When Ni2ZrTe2 (I-42d) is calculated with DFT (PBE), the volume is 22 Å³ per atom.

We ran DFT (PBE) on EuO(OH) (R-3m) and found that its volume is 14 Å³ per atom.

We ran r2SCAN+U on Rb3CoO3Br (P6_3/m) and found that its volume is 24 Å³ per atom.

When Sr2NiOsO6 (P21/c) is calculated with DFT (r2SCAN), the volume is 12 Å³ per atom.

We ran r2SCAN+rVV10 on Hf4B4Bi3 (P-3m1) and found that its volume is 17 Å³ per atom.

When CeCo5P3 (P4/mmm) is calculated with DFT (r2SCAN), the volume is 13 Å³ per atom.

We ran DFT (PBE) on Si(CN2)2 (P-4n2) and found that its volume is 20 Å³ per atom.

We ran r2SCAN+U on CoFeCl5 (C2/m) and found that its volume is 24 Å³ per atom.